Calculated properties

Calculations on Pd<sub>2</sub>NiSn<sub>4</sub> in R-3m, #166 with MACE-MPA-0 (machine-learned potential) yield an isotropic shear modulus μ (Hill approximation) of 26.82 GPa, a Young's modulus (Voigt–Reuss–Hill average) of 72.67 GPa, an elastic constant C<sub>11</sub> of 112.7 GPa, an elastic constant C<sub>12</sub> of 73.27 GPa, an elastic constant C<sub>13</sub> of 65.52 GPa and an elastic constant C<sub>33</sub> of 118.0 GPa.

With PET-OMat-S (machine-learned potential), we obtain for Au<sub>6</sub>SnSb in Fm-3m, #225 an isotropic shear modulus μ (Hill approximation) of 5.99 GPa, a Young's modulus (Voigt–Reuss–Hill average) of 17.61 GPa, an elastic constant C<sub>11</sub> of 117.2 GPa, an elastic constant C<sub>12</sub> of 83.43 GPa, an elastic constant C<sub>44</sub> of 2.47 GPa and a Poisson's ratio ν<sub>H</sub> in the Hill approximation of 0.469.

Calculations on In<sub>3</sub>BiTe<sub>4</sub> in I4/mmm, #139 with PET-OMat-S (machine-learned potential) yield an isotropic shear modulus μ (Hill approximation) of 13.79 GPa, a Young's modulus (Voigt–Reuss–Hill average) of 36.35 GPa, an elastic constant C<sub>11</sub> of 61.75 GPa, an elastic constant C<sub>12</sub> of 26.74 GPa, an elastic constant C<sub>13</sub> of 15.13 GPa and an elastic constant C<sub>33</sub> of 62.08 GPa.

Calculations on BaGeAs in P-6m2, #187 with PET-MAD-S 1.6 (machine-learned potential) yield an isotropic shear modulus μ (Hill approximation) of 13.90 GPa, a Young's modulus (Voigt–Reuss–Hill average) of 37.77 GPa, an elastic constant C<sub>11</sub> of 67.12 GPa, an elastic constant C<sub>12</sub> of 57.55 GPa, an elastic constant C<sub>13</sub> of 20.63 GPa and an elastic constant C<sub>33</sub> of 73.43 GPa.

Calculations on Nb<sub>3</sub>MoRu<sub>2</sub> in P4/mmm, #123 with DFT-HSE06 yield an isotropic shear modulus μ (Hill approximation) of 111.4 GPa, a Young's modulus (Voigt–Reuss–Hill average) of 291.1 GPa, an elastic constant C<sub>11</sub> of 455.8 GPa, an elastic constant C<sub>12</sub> of 158.9 GPa, an elastic constant C<sub>13</sub> of 146.4 GPa and an elastic constant C<sub>33</sub> of 446.1 GPa.

With DFT-PBEsol, we obtain for HgZnSSe in R3m, #160 an isotropic shear modulus μ (Hill approximation) of 20.46 GPa, a Young's modulus (Voigt–Reuss–Hill average) of 55.20 GPa, an elastic constant C<sub>11</sub> of 88.49 GPa, an elastic constant C<sub>12</sub> of 43.27 GPa, an elastic constant C<sub>13</sub> of 43.98 GPa and an elastic constant C<sub>33</sub> of 112.1 GPa.

Calculations on CuInSn in F-43m, #216 with PET-OMat-S (machine-learned potential) yield an isotropic shear modulus μ (Hill approximation) of 18.84 GPa, a Young's modulus (Voigt–Reuss–Hill average) of 51.35 GPa, an elastic constant C<sub>11</sub> of 93.93 GPa, an elastic constant C<sub>12</sub> of 46.83 GPa, an elastic constant C<sub>44</sub> of 16.22 GPa and a Poisson's ratio ν<sub>H</sub> in the Hill approximation of 0.363.

Calculations on Ta2Nb2Co4SiGe3 in I-42m with DFT-PBEsol yield an isotropic shear modulus μ (Hill approximation) of 110.5 GPa, a Young's modulus (Voigt–Reuss–Hill average) of 281.1 GPa, a largest normal-mode wavenumber at the simulation cell's Brillouin-zone center of 353.5 cm^-1, a mixing energy relative to TaNbCo<sub>2</sub>Si<sub>2</sub> and TaNbCo<sub>2</sub>Ge<sub>2</sub> in the P-4m2 structure of -1.627 meV atom⁻¹, a Poisson's ratio ν<sub>H</sub> in the Hill approximation of 0.272 and an aggregate compressional wave velocity V<sub>P</sub> of 6.060 km/s.

With DFT-PBEsol, we obtain for CsKGeCl<sub>6</sub> in F-43m, #216 an isotropic shear modulus μ (Hill approximation) of 6.63 GPa, a Young's modulus (Voigt–Reuss–Hill average) of 16.91 GPa, a largest normal-mode wavenumber at the simulation cell's Brillouin-zone center of 299.1 cm^-1, a mixing energy relative to K<sub>2</sub>GeCl<sub>6</sub> and Cs<sub>2</sub>GeCl<sub>6</sub> in the I4/m structure of 6.322 meV atom⁻¹, a Poisson's ratio ν<sub>H</sub> in the Hill approximation of 0.276 and an aggregate compressional wave velocity V<sub>P</sub> of 2.651 km/s.

With PET-MAD-S 1.6 (machine-learned potential), we obtain for Ca<sub>4</sub>Cu<sub>2</sub>SbAsBi<sub>2</sub> in Cm, #8 an isotropic shear modulus μ (Hill approximation) of 21.21 GPa, a Young's modulus (Voigt–Reuss–Hill average) of 54.31 GPa, a Poisson's ratio ν<sub>H</sub> in the Hill approximation of 0.281, an aggregate compressional wave velocity V<sub>P</sub> of 3.510 km/s, a polycrystalline shear wave velocity of 1.938 km/s and a Debye characteristic temperature from elastic data of 215.6 K.

With MACE-MPA-0 (machine-learned potential), we obtain for WRu<sub>2</sub>Cu in Fm-3m, #225 an isotropic shear modulus μ (Hill approximation) of 89.23 GPa, a Young's modulus (Voigt–Reuss–Hill average) of 244.4 GPa and a Poisson's ratio ν<sub>H</sub> in the Hill approximation of 0.369.

With DFT (LDA), we obtain for PbHgBr2I2 in C2/m an isotropic shear modulus μ (Hill approximation) of 6.52 GPa, a Young's modulus (Voigt–Reuss–Hill average) of 17.59 GPa and a Poisson's ratio ν<sub>H</sub> in the Hill approximation of 0.348.

Calculations on BeCdPb<sub>2</sub>P<sub>4</sub> in I-4, #82 with PET-OMAD-S (machine-learned potential) yield an isotropic shear modulus μ (Hill approximation) of 28.48 GPa, a Young's modulus (Voigt–Reuss–Hill average) of 73.96 GPa, an elastic constant C<sub>11</sub> of 84.37 GPa, an elastic constant C<sub>12</sub> of 48.25 GPa, an elastic constant C<sub>13</sub> of 48.99 GPa and an elastic constant C<sub>33</sub> of 90.19 GPa.

With PET-MAD-S 1.6 (machine-learned potential), we obtain for W<sub>4</sub>MoAl in P4/mmm, #123 an isotropic shear modulus μ (Hill approximation) of 92.25 GPa, a Young's modulus (Voigt–Reuss–Hill average) of 242.8 GPa, an elastic constant C<sub>11</sub> of 335.8 GPa, an elastic constant C<sub>12</sub> of 162.3 GPa, an elastic constant C<sub>13</sub> of 162.2 GPa and an elastic constant C<sub>33</sub> of 333.9 GPa.

With PET-OMAD-S (machine-learned potential), we obtain for Cu<sub>2</sub>InGaS<sub>4</sub> in I-4, #82 an isotropic shear modulus μ (Hill approximation) of 27.21 GPa, a Young's modulus (Voigt–Reuss–Hill average) of 73.07 GPa, a largest normal-mode wavenumber at the simulation cell's Brillouin-zone center of 334.4 cm^-1, a mixing energy relative to CuInS<sub>2</sub> and CuGaS<sub>2</sub> in the I-42d structure of 3.347 meV atom⁻¹, a Poisson's ratio ν<sub>H</sub> in the Hill approximation of 0.343 and an aggregate compressional wave velocity V<sub>P</sub> of 4.928 km/s.

With MACE-MPA-0 (machine-learned potential), we obtain for CaAgZn<sub>2</sub>Al in Imm2, #44 an isotropic shear modulus μ (Hill approximation) of 18.25 GPa, a Young's modulus (Voigt–Reuss–Hill average) of 49.12 GPa, a Poisson's ratio ν<sub>H</sub> in the Hill approximation of 0.346, an aggregate compressional wave velocity V<sub>P</sub> of 3.923 km/s, a polycrystalline shear wave velocity of 1.904 km/s and a Debye characteristic temperature from elastic data of 234.0 K.